Calculated properties

[HSE06 on r2SCAN geometries] low-density amorphous InGaZnO4 (4.75 g/cm³), In atom (neighbours O at 2.03, 2.04, 2.11 and 2.12 Å; nearest metal Ga at 3.39 Å; 3.14 Å from the defect) at interstitial H (charge 0; as H on metal; nearest metals Zn at 1.8 Å, Zn at 1.8 Å, In at 2.7 Å, Ga at 2.9 Å and In at 3.1 Å) (remark: a learned potential made the glass; the structure isn't a minimum in HSE06; this form is never the stable one in HSE06): local s spin magnetization inside the PAW sphere = -0.002 electrons, p-orbital spin population in the atom's PAW sphere = -0.003 electrons, nd↑ − nd↓ in the atom's PAW sphere = 0.001 electrons